DFT results

| Compound | Case | Functional | Remark | Electronic DOS in a window of about ±0.2 eV centered on the Fermi energy [states/eV per atom] |
|---|---|---|---|---|
| MnP-type chromium monophosphide | (001) face, 8.8 Å film | DFT (LDA) | doubtful | 1.099 |
| NiCu4 | thin (001)-oriented layer, about 11 Å thick ({311} on the underlying cubic axes), with Al for the outermost Cu | DFT-PBE | - | 0.440 |